1. AuPb2I7 (space group P-1), neutral missing Pb atom (VPb), 30-atom cell, from the pure elements: r²SCAN formation energy 3.2 eV
2. PbAgCs2Br5Cl (space group I4mm): r²SCAN bulk modulus 26 GPa
3. Ca4Sb2N(100) surface (space group I4/mmm), 9.5 Å film: r²SCAN work function 4.1 eV
4. CsCl-type RhIn (space group Pm-3m), Zr substituting for In, 12.5% Zr: r²SCAN density of states within about 0.4 eV of the Fermi level 0.487 states/eV per atom
5. ordered Hf0.5Zr0.25Ti0.25Se2 (space group C2/m): rVV10 volume 25 Å³/atom
6. NiCuSn2 (space group P-3m1): SCAN+rVV10 density of states within about 0.2 eV of the Fermi level 0.381 states/eV per atom, mean Fermi velocity 8.789 10⁵ m/s
7. ZnRh2Sr (space group R-3m): r²SCAN volume 22 Å³/atom
8. VSr2N3 (space group C2/c), Ti substitutional on vanadium (Ti_V), 1 in 4: DD-RSH-CAM theoretical gap between filled and empty levels 0.000 eV, net spin moment of the cell 1 μB, largest spin moment on one atom 0.258 μB